Simulation summary

When [Pt(OH)(H2O)3]⁺(aq) (singlet, square-planar structure) is calculated with ωB97M-V/SMD//B3LYP-D4 with no outer waters, the partial charge on Pt from IAO population analysis is 0.91 e, the partial charge on the hydroxide ligand from intrinsic atomic orbital analysis is -0.56 e, the mean IAO fragment charge per aquo ligand is 0.22 e and the intrinsic atomic orbital (IAO) charge of the most positive hydrogen is 0.454 e.

We ran ωB97M-V/SMD//B3LYP-D4 with no outer waters on [Pt(C2H4NO2)(H2O)2]⁺(aq) (square planar, singlet, ligand bound by 1 amine N and 1 carboxyl O; ligand, in any protonation state: glycinate) and found that its partial charge on Pt from IAO population analysis is 0.87 e, its intrinsic atomic orbital charge on the glycinate ligand is -0.30 e, its mean IAO fragment charge per aquo ligand is 0.21 e and its intrinsic atomic orbital (IAO) charge of the most positive hydrogen is 0.453 e.

We ran ωB97M-V/SMD//B3LYP-D4 with no outer waters on [Pt(NH3)(OH)(H2O)2]⁺(aq) (singlet, square-planar structure) and found that its partial charge on Pt from IAO population analysis is 0.84 e, its intrinsic atomic orbital charge on the ammonia ligand is 0.34 e, its mean IAO fragment charge per aquo ligand is 0.19 e, its partial charge on the hydroxide ligand from intrinsic atomic orbital analysis is -0.57 e and its intrinsic atomic orbital (IAO) charge of the most positive hydrogen is 0.449 e.

When [PtCl(OH)5]²⁻ dissolved in water (octahedral, S = 0) is calculated with ωB97M-V/SMD//B3LYP-D4 with no outer waters, the partial charge on Pt from IAO population analysis is 1.64 e, the IAO-derived charge of ligand Cl is -0.61 e, the mean IAO fragment charge per hydroxido ligand is -0.61 e and the intrinsic atomic orbital (IAO) charge of the most positive hydrogen is 0.373 e.

When the [Pt(C3H4N2)(H2O)3]²⁺ complex in water (square planar, singlet, ligand bound by 1 ring N, protonated at ring N; ligand, in any protonation state: pyrazole) is calculated with ωB97M-V/SMD//B3LYP-D4 with no outer waters, the partial charge on Pt from IAO population analysis is 0.93 e, the intrinsic atomic orbital charge on the pyrazole ligand is 0.34 e, the mean IAO fragment charge per aquo ligand is 0.24 e and the intrinsic atomic orbital (IAO) charge of the most positive hydrogen is 0.461 e.

We ran ωB97M-V/SMD//B3LYP-D4 with no outer waters on [Pt(NH3)2(OH)(H2O)]⁺(aq) (singlet, square-planar structure) and found that its partial charge on Pt from IAO population analysis is 0.81 e, its mean IAO charge per ammine ligand is 0.31 e, its q_IAO(H2O ligand) is 0.19 e, its partial charge on the hydroxide ligand from intrinsic atomic orbital analysis is -0.63 e and its intrinsic atomic orbital (IAO) charge of the most positive hydrogen is 0.448 e.

We ran ωB97M-V/SMD//B3LYP-D4 with no outer waters on aqueous [PtCl(OH)4(H2O)]⁻ (octahedral, singlet) and found that its partial charge on Pt from IAO population analysis is 1.64 e, its IAO-derived charge of ligand Cl is -0.59 e, its q_IAO(H2O ligand) is 0.19 e, its mean IAO fragment charge per hydroxido ligand is -0.56 e and its intrinsic atomic orbital (IAO) charge of the most positive hydrogen is 0.442 e.

When the [Pt(NH2OH)(H2O)3]²⁺ complex in water (square planar, singlet, ligand bound by 1 amine N, protonated at O on N; ligand, in any protonation state: hydroxylamine) is calculated with ωB97M-V/SMD//B3LYP-D4 with no outer waters, the partial charge on Pt from IAO population analysis is 0.91 e, the intrinsic atomic orbital (IAO) charge of the NH2OH ligand is 0.38 e, the mean IAO fragment charge per aquo ligand is 0.24 e and the intrinsic atomic orbital (IAO) charge of the most positive hydrogen is 0.460 e.